Simulation summary

r2SCAN+rVV10 run on amorphous WO3 with 4.1 OH per nm² (a model of tungsten's native oxide), tetrakis(dimethylamido)hafnium adsorbed, 1.46 nm² cell (remark: one patch of a glass that a learned potential made) finished: change in the cell's dipole moment on adsorption (positive if its positive end points outward) = 0.80 e Å, zero-point correction to the adsorption energy = 0.13 eV, harmonic entropy of adsorption (250 °C, 1 bar) = -264 J/(mol K)
HSE06 run on m-HfO2, C–C complex (C_{O}–C_{O}), most stable configuration of each charge state (remark: the supercell may bias an open shell's anisotropy; a charge isn't stable at this strain; not checked against measurements) finished: change in formation energy at a hydrostatic volume change of +1.5% (charge +1, Fermi level at the valence band top) = -50 meV
PBEsol ΔSCF on r2SCAN+rVV10 geometries run on bare CoSi2(111) slab whose topmost trilayer is Si–Co–Si, Al atom (bonded to O and 2 C, and to Co of the surface) of intact adsorbed AlMe2(OiPr), areal coverage of 0.91 per square nanometer (remark: its lab check passed, but had no case like this; its calibration, in a metal, may not carry over; at best metastable, as a reacted form is lower) finished: core-level Al 2p3/2 binding energy (from the Fermi level, calibrated to one measured line) = 72.50 eV
r2SCAN+rVV10 run on vitreous Si2N2O, reaction Si-N + HF → Si-F + H-N of one molecule with one Si-N bond, at one 1.75 Å bond picked as typical, with the attacked Si bonded to 2 O and 2 N, and the leaving N to 3 Si at angles of 131° and 132° to the bond, in the product (remark: a learned potential made the glass) finished: distance from the attacked Si to the leaving N = 3.21 Å, distance from the attacked Si to the molecule's F = 1.58 Å, distance from the molecule's F to the transferred H = 2.39 Å, distance from the leaving N to the transferred H = 1.01 Å
PBEsol ΔSCF on r2SCAN+rVV10 geometries run on pristine p(2×2)-reconstructed Si(100) with buckled dimers, C atom (in C2H5O; bonded to 2 H, O and C) of reacted Si(OEt)4 (split into C6H15O3Si (on Si) and C2H5O (on Si)), areal coverage of 0.85 per square nanometer (remark: not checked against measurements; other products may be lower) finished: core-level C 1s binding-energy shift (relative to C bonded to 2 H, O and C in gaseous Si(OEt)4) = -0.51 eV
HSE06-D3(BJ)//r2SCAN+rVV10 run on amorphous Al2O3 with 7.2 OH per nm², reaction O-H* + WF6 → O-WF5* + HF at a full inhibitor layer of aniline (bound by aniline + OH* → C6H6N* + H2O; 4.5 per nm²), less one molecule per cell,, 1.11 nm² cell (remark: not checked against measurements; from a constrained structure, not a true saddle; one patch of a glass that a learned potential made; the slab has a lower form; the true top may be higher) finished: transition-state energy (relative to the separated reactants) = 1.19 eV, activation barrier (from the adsorbed state) = 1.93 eV, shift of the transition-state energy by the inhibitor (inhibited less uninhibited surface, each at its best site) = 1.89 eV
transition-state theory on r2SCAN-D4//PBE0-D3(BJ) run on the gas-phase reaction In(OiPr)3 → In(OH)(OiPr)2 + propene (remark: not checked against measurements) finished: log10 of the high-pressure rate constant in s⁻¹ (200 °C) = -11.0, log10 of the high-pressure rate constant in s⁻¹ (300 °C) = -6.5, log10 of the high-pressure rate constant in s⁻¹ (400 °C) = -3.3
rev-vdW-DF2 run on Ti(C2H5)F3* → Ti(C2H4)F3* + H* step on the Al-terminated γ-TiAl(110) slab (remark: the barrier may be too low, as DFT didn't follow the whole path) finished: C-H distance in the transition state (breaking bond) = 1.56 Å, magnitude of the transition state's imaginary frequency (rigid slab) = 543 cm-1, zero-point correction to the forward barrier = -0.12 eV
ωB97M-V//ωB97X-D3(BJ) run on gas-phase reaction between SiH4 and GeH2 yielding the insertion product GeH3SiH3 (remark: this method missed its lab check on activation energies) finished: activation enthalpy at 298 K (from separated reactants, singlet path) = -10.6 kJ/mol
harmonic transition-state theory on optB88-vdW//rev-vdW-DF2 run on SiCH2CHCH2* -> CH2CHCH2* + Si* on δ-Ni2Si(100) with Ni termination, in the b < a < c setting (remark: the same calculation in rev-vdW-DF2 missed its lab check on barriers) finished: log10 of the forward rate constant in s⁻¹ (200 °C) = 3.2, log10 of the forward rate constant in s⁻¹ (300 °C) = 5.0, log10 of the forward rate constant in s⁻¹ (400 °C) = 6.2
a collision-limit estimate on ωB97M-V//PBE0-D3(BJ) run on gas-phase reaction W(C2Me2)(CO)5 → W(C2Me2)(CO)4 + CO, C2Me2: 2-butyne (remark: not checked against measurements) finished: log10 of an upper bound on the high-pressure rate constant in s⁻¹ (200 °C) = 10.4, log10 of an upper bound on the high-pressure rate constant in s⁻¹ (300 °C) = 11.6, log10 of an upper bound on the high-pressure rate constant in s⁻¹ (400 °C) = 12.4
optB88-vdW//rev-vdW-DF2 run on Ni(CH3N(CH3)CH2CHN(CH3)CH3)Cl2* → NiCl2* + CH3N(CH3)CH2CHN(CH3)CH3* on the Al/Ni-terminated NiAl(110) surface (remark: this method puts whole depositions too far uphill) finished: reaction energy (each species adsorbed separately) = -0.04 eV
r2SCAN run on HfSi (Pnma), off-center O on Si's site finished: relaxation volume (192-site supercell) = -2.7 Å³, distance from the defect atom to the nearest Hf atom = 2.01 Å, displacement of the O defect atom from the center of its site = 0.88 Å, Bader charge of the O defect atom = -1.38 e
scalar-relativistic r2SCAN run on isolated neutral Na–Ru diatomic system, lowest-energy electronic state found finished: energy of the next electron configuration found above the lowest (0.2 Å apart) = 0.60 eV, energy of the next electron configuration found above the lowest (0.5 Å apart) = 0.96 eV, energy of the next electron configuration found above the lowest (0.6 Å apart) = 0.01 eV, energy of the next electron configuration found above the lowest (0.7 Å apart) = 0.75 eV, energy of the next electron configuration found above the lowest (0.8 Å apart) = 0.52 eV, energy of the next electron configuration found above the lowest (0.9 Å apart) = 0.71 eV
rev-vdW-DF2 run on Cu(111)/double-layer graphene coincidence interface containing Mn, one solute atom per 0.66 nm², matched at 12:13 surface cells, rotated by 16.1°, graphene strained by -1.5% and -1.5% (remark: the same calculation in r2SCAN missed its lab check; an idealized interface, with no sites tried inside the graphene) finished: Rice-Wang change in the work of separation per solute atom (negative if embrittling) (solute on the Cu fracture surface) = -0.01 eV
r2SCAN + harmonic transition-state theory run on O vacancy near an interface of the HfO2/SiO2/Si(001) stack, 0.7 Å into the amorphous SiO2 from interface 1, the upper (001) face of Si against SiO2, total charge 0, reaction: Si-Si + HF → Si-F + H-Si (remark: one path at one site in one model; an end point may not be fully relaxed; the reactants have a lower arrangement; only H's modes are counted; no tunnelling; not checked against measurements) finished: kinetic isotope effect on the forward rate, hydrogen over deuterium (at 125 °C) = 4.2, kinetic isotope effect on the forward rate, hydrogen over deuterium (at 400 °C) = 2.5
RPBE-D3//r2SCAN+rVV10 run on adsorbed N2 on CH3-terminated amorphous SiO2, with 4.1 CH3 per nm² bonded to surface Si, non-dissociative adsorption, θ = 0.69 nm⁻² (remark: not checked against measurements; one small patch, and a learned potential made the glass) finished: adsorption energy (negative if bound) = -0.21 eV
PBEsol run on pseudomorphic Zn on monolayer MoS2 (remark: the same calculation in r2SCAN+rVV10 missed its lab check on wetting) finished: energy per atom to add monolayer 1 from the unstrained bulk metal (negative if it wets) = 0.87 eV, energy per atom to add monolayer 2 from the unstrained bulk metal = 0.21 eV, energy per atom to add monolayer 3 from the unstrained bulk metal = 0.18 eV, change in surface energy from the first monolayer, against the bulk metal = 1.63 J/m², binding energy per atom of the first monolayer against free atoms (positive if bound) = 0.71 eV
HSE06 on r2SCAN geometries run on a-InGaZnO4 (cooling rate 3 K/ps), In atom (bonded to 5 O; 3.51 Å from the defect) at interstitial H (charge -1; as a hydroxyl; nearest metals In at 2.5 Å, In at 2.5 Å, In at 2.7 Å, Zn at 2.8 Å and Zn at 2.8 Å) (remark: such values missed their lab check, which had only other elements; a learned potential made the glass; it may ionize in a larger cell; metals trap two of the electrons, and in HSE06 such forms are almost never as stable as charge +1; includes a lasting rearrangement of the glass; the sign means little, as η is near 1) finished: quadrupole coupling C_Q of ¹¹⁵In = 318 MHz
PBEsol on r2SCAN geometries run on RuAl (Pm-3m), W on Al's site (remark: not checked against measurements) finished: solution energy (against bulk W and bulk Al) = 0.33 eV
r2SCAN+rVV10//rev-vdW-DF2 run on CH3CH(CH3)NCHCNC(CH2)CH3 adsorbed on Si-terminated NiSi2(111) (remark: the same calculation in rev-vdW-DF2 missed its lab check) finished: formation energy (against CH4(g), NH3(g) and H2(g)) = 8.07 eV
RPBE on rescaled rev-vdW-DF2 geometries run on B substituting for one Ta atom at a depth of 2.2 Å in Ta(110) (remark: the same calculation in rev-vdW-DF2 missed its lab check on pure metals; a host atom moved far off its site) finished: substitution energy (B taken from gaseous BH3 minus 3/2 H2, Ta returned to solid Ta) = 0.28 eV, segregation energy (from the like site 4.6 Å deep, negative if this site is favored) = -0.66 eV
TASK on r2SCAN geometries run on Ge (Fd-3m) doped with 0.463 at.% substitutional Ga (2.0×10²⁰ cm⁻³), neutral dopants on a regular lattice, r2SCAN cell of the dopant-free crystal, SOC off, L valley used for the CBM (remark: the same calculation in HSE06 missed its lab check) finished: rise of the absorption edge (undoped host with as many holes in jellium) = 0.334 eV, optical effective mass (undoped host with as many holes in jellium) = 0.239 m_e, unscreened plasma energy (undoped host with as many holes in jellium) = 1.08 eV
HSE06 run on wurtzite AlN with Mg on 18.8% of the cation sites and compensating vacancies on 6.25% of the N sites, no applied stress, one SQS realization with cell contents Al39Mg9N45 (remark: the same calculation in r2SCAN+rVV10 missed its lab check) finished: optical permittivity perpendicular to c = 4.22, optical permittivity along c = 4.45
rev-vdW-DF2 on r2SCAN+rVV10 geometries run on amorphous SiBCN network in which 8% of the atoms are hydrogen (simulation cell Si28B24N54C8H10), one H2 molecule, bottleneck site of one cell, centred 1.78 Å from the nearest atom of the original gas-free glass, encircled by 4 Si, 5 B and 9 N ring atoms, nearest contact hydrogen to hydrogen at 1.84 Å (remark: not checked against measurements; the glass is a bond-switching model; for the intact gas, which may also react with the glass) finished: barrier to permeation (highest point of the easiest path through the glass, relative to the free gas) = 0.12 eV, barrier to diffusion (highest point of the easiest path through the glass, relative to the lowest site) = 0.31 eV
DD-PBE0 on HSE06 geometries run on wurtzite AlN (P63mc), B on Al's site, charge +1, spin 1/2, about Cs symmetry, nucleus: Al with 4 N at 1.87 to 1.90 Å, 1.9 Å from the atom with the most spin (remark: the isotropic part lacks core polarization) finished: isotropic ²⁷Al hyperfine coupling a = -24.7 MHz, axial ²⁷Al hyperfine coupling b (A∥ = a + 2b) = 1.38 MHz
rev-vdW-DF2//r2SCAN+rVV10 run on W(110) + 3.5 Cl nm⁻² (terrace), etch step *WO + *Cl → WOCl(g) (the W is an adatom, and takes Cl from the terrace), 1.13 nm² supercell (remark: not checked against measurements; the open-shell product is less sure) finished: reaction energy (to the separated products) = 5.85 eV, desorption energy of the gaseous product = 6.54 eV, desorption energy of the gaseous product (from its lowest adsorbed form found) = 6.67 eV
rev-vdW-DF2 run on the reaction CH3C(CH3)N* → CH3C(CH2)N* + H* on Al-terminated θ-CuAl2(001) finished: C-H distance in the transition state (breaking bond) = 1.51 Å, magnitude of the transition state's imaginary frequency (rigid slab) = 1019 cm-1, net Bader charge on the adsorbate in the transition state = -1.94 e, zero-point correction to the forward barrier = -0.17 eV
ωB97M-V/SMD//B3LYP-D4 run on transformation of Br2 plus SiH2(SiH3)2 into SiH3Br plus SiH2Br(SiH3) under aqueous conditions, undissociated solutes at 1 mol L⁻¹ in pure water, no explicit solvent molecules (remark: checked against only a few measurements) finished: Gibbs energy of reaction at 25 °C = -273.4 kJ/mol, electronic energy of reaction = -274.1 kJ/mol
ωB97M-V without VV10//ωB97X-D3(BJ) run on gaseous ReO2(OH), name: hydroxodioxorhenium finished: dipole moment = 3.82 D
PBEsol on HSE06 geometries run on 4H-SiC (P63mc), Cl on C's site, 4H polytype, charge 0, spin 1/2, on the hexagonal site of C, about Cs symmetry, nucleus: C with 4 Si at 1.88 to 1.89 Å, 4.38 Å from the atom with the most spin finished: isotropic ¹³C hyperfine coupling a = 23.4 MHz, axial ¹³C hyperfine coupling b (A∥ = a + 2b) = 1.54 MHz, net spin on the atom (in its Voronoi cell) = 0.017 electrons
r2SCAN on r2SCAN+rVV10 geometries run on dimerized Ge(100) (2×1) with a monolayer of H, one on each dimer atom, surface Ge atom (bonded to 3 Ge, and to Mo of the adsorbate; level with the adsorbate-free surface's top heavy atom) beside the adsorbed product of the step Ge-H* + MoO2Cl2 → Ge-MoO2Cl* + HCl, areal coverage of 0.78 per square nanometer (remark: the product may have lower forms) finished: Bader charge of Ge (ground state) = -0.17 e, Bader charge of Ge (with the core hole, counting its charge) = -0.49 e